Computed values

| crystal | system | method | result |
|---|---|---|---|
| gaseous TeCl(NCO) | name: chloro(isocyanato)tellurium | ωB97X-D3(BJ) | zero-point vibrational energy (ZPVE) 0.386 eV; lowest harmonic vibrational wavenumber 11 cm⁻¹; highest harmonic frequency 2336 cm⁻¹ |
| gaseous GeMe(NH2)⁺ | doublet, cation of: amido(methyl)germanium | ωB97X-D3(BJ) | zero-point vibrational energy (ZPVE) 1.684 eV; lowest harmonic vibrational wavenumber 37 cm⁻¹; highest harmonic frequency 3664 cm⁻¹ |
| gaseous SiF(OSiH3) | name: fluoro(siloxo)silicon | ωB97X-D3(BJ) | zero-point vibrational energy (ZPVE) 0.893 eV; lowest harmonic vibrational wavenumber 77 cm⁻¹; highest harmonic frequency 2276 cm⁻¹ |
| gaseous Si(NEt2) | name: (diethylamido)silicon | ωB97X-D3(BJ) | zero-point vibrational energy (ZPVE) 3.831 eV |
| gaseous GeCp(OH)⁻ | doublet, rearranged, anion of: (cyclopentadienyl)(hydroxo)germanium | ωB97X-D3(BJ) | zero-point vibrational energy (ZPVE) 2.593 eV |
| gaseous SnClI⁺ | doublet, cation of: chloroiodotin | ωB97X-D3(BJ) | zero-point vibrational energy (ZPVE) 0.040 eV |
| gaseous GeMeBr2⁺ | singlet, cation of: dibromo(methyl)germanium | ωB97X-D3(BJ) | zero-point vibrational energy (ZPVE) 1.058 eV; lowest harmonic vibrational wavenumber 27 cm⁻¹; highest harmonic frequency 3200 cm⁻¹ |
| gaseous HfHCl2 | name: dichlorohydridohafnium | ωB97X-D3(BJ) | zero-point vibrational energy (ZPVE) 0.183 eV |
| gaseous GeCl3(NCO)⁻ | doublet, anion of: trichloro(isocyanato)germane | ωB97X-D3(BJ) | zero-point vibrational energy (ZPVE) 0.447 eV; highest harmonic frequency 2331 cm⁻¹ |
| gaseous GeEt3⁻ | singlet, anion of: triethylgermanium | ωB97X-D3(BJ) | zero-point vibrational energy (ZPVE) 5.269 eV |
| gaseous HfCl(OH)⁻ | doublet, anion of: chloro(hydroxo)hafnium | ωB97X-D3(BJ) | zero-point vibrational energy (ZPVE) 0.341 eV; lowest harmonic vibrational wavenumber 31 cm⁻¹; highest harmonic frequency 4060 cm⁻¹ |
| gaseous HfMe⁺ | singlet, cation of: methylhafnium | ωB97X-D3(BJ) | zero-point vibrational energy (ZPVE) 0.899 eV; lowest harmonic vibrational wavenumber 380 cm⁻¹; highest harmonic frequency 3105 cm⁻¹ |
| gaseous CuCl(SMe2) | name: chloro(dimethyl sulfide)copper | ωB97X-D3(BJ) | zero-point vibrational energy (ZPVE) 2.163 eV |
| gaseous CoI2 | name: cobalt diiodide | ωB97X-D3(BJ) | zero-point vibrational energy (ZPVE) 0.039 eV |
| gaseous TiH3⁺ | triplet, rearranged, cation of: titanium trihydride | ωB97X-D3(BJ) | zero-point vibrational energy (ZPVE) 0.514 eV |
| gaseous AlF(NH2)2 | name: diamidofluoroaluminium | ωB97X-D3(BJ) | zero-point vibrational energy (ZPVE) 1.470 eV; lowest harmonic vibrational wavenumber 190 cm⁻¹; highest harmonic frequency 3715 cm⁻¹ |
| gaseous Ta(NtBu)(NEtMe)2⁺ | singlet, rearranged, cation of: (tert-butylimido)bis(ethylmethylamido)tantalum | ωB97X-D3(BJ) | zero-point vibrational energy (ZPVE) 9.528 eV |
| gaseous TiCl3(StBu) | name: (tert-butanethiolato)trichlorotitanium | ωB97X-D3(BJ) | zero-point vibrational energy (ZPVE) 3.524 eV |
| gaseous GaCl2(dmp)⁻ | doublet, rearranged, anion of: dichloro(3-dimethylaminopropyl)gallium | ωB97X-D3(BJ) | zero-point vibrational energy (ZPVE) 4.622 eV |
| gaseous Br2⁻ | doublet, anion of: bromine | ωB97X-D3(BJ) | zero-point vibrational energy (ZPVE) 0.010 eV; harmonic wave number ν̃_harm 164 cm⁻¹ |
| gaseous Ni(C2H4)(CO)3⁺ | doublet, cation of: tricarbonyl(ethylene)nickel | ωB97X-D3(BJ) | zero-point vibrational energy (ZPVE) 2.107 eV |
| gaseous Mg(CF3)2⁺ | doublet, rearranged, cation of: bis(trifluoromethyl)magnesium | ωB97X-D3(BJ) | zero-point vibrational energy (ZPVE) 0.702 eV |
| gaseous HfCl4(NH3)⁻ | doublet, anion of: amminetetrachlorohafnium | ωB97X-D3(BJ) | zero-point vibrational energy (ZPVE) 1.156 eV |
| gaseous Ga(OMe)3 | name: trimethoxogallium | ωB97X-D3(BJ) | zero-point vibrational energy (ZPVE) 3.421 eV |